Computed values

aqueous [VO(H3SiO4)(OH)2], tetrahedral, singlet, ligand bound by 1 O, protonated at O ×3; ligand, in any protonation state: silicate by ωB97M-V/SMD//B3LYP-D4 with no outer waters => Wiberg bond index (WBI) for V–O(ligand) 0.84, WBI for the terminal V–oxo bond 2.01, WBI(V–OH) 0.97
aqueous [VO2(H3SiO4)(OH)]⁻, tetrahedral, singlet, ligand bound by 1 O, protonated at O ×3; ligand, in any protonation state: silicate by ωB97M-V/SMD//B3LYP-D4 with no outer waters => Wiberg bond index (WBI) for V–O(ligand) 0.68, lowest V–oxo Wiberg bond index 1.65, largest Wiberg index of the V–oxido bonds 1.72, WBI(V–OH) 0.80